Simulation summary

Mg3 Mn1 O4 (R-3m, No. 166) by r²SCAN+U => G-modulus 112 GPa, E-modulus 273 GPa
Cd2 Hg1 Mg1 Se4 (I-42m, No. 121) by hybrid DFT (HSE06) => theoretical band-gap energy 1.55 eV